Within optPBE-vdW, monoclinic Ta₂WTe₃S₃ in Cm is found to have a mean atomic volume of 23.9 Å^3/atom.